Calculations on cubic O4Y2Zn [Fd-3m] with DFT-PBEsol yield a mean electron effective mass of 0.34 electron masses.
Calculations on monoclinic Ca2SeSrTe2 [C2/m] with DFT-PBEsol (remark: doubtful: it relaxed to a cell whose proportions differ from the given one's by over 8%) yield a mean electron effective mass of 0.35 electron masses.
With r²SCAN+rVV10, we obtain for Pb2Cd2SeSTe2 [Pm] (remark: doubtful) a mean electron effective mass of 0.18 electron masses.
With DFT-r2SCAN, we obtain for monoclinic Cs2SbTe4Y [P2/m] (remark: doubtful) a mean electron effective mass of 0.27 electron masses.
Calculations on monoclinic Cd2SnTe4Tl2 [C2/m] with DFT-PBEsol yield a mean electron effective mass of 0.15 electron masses.
With MS-B86bl, we obtain for monoclinic BiSeTe [C2/m] (remark: doubtful: the gap is so narrow that the bands may be inverted) a mean electron effective mass of 0.17 electron masses.
Calculations on rhombohedral AgBiCl6Li2 [R3] with DFT-r2SCAN yield a mean electron effective mass of 0.84 electron masses.
Calculations on orthorhombic ordered CsSnBr2.5I0.5 [Amm2] with DFT-r2SCAN yield a mean electron effective mass of 0.17 electron masses.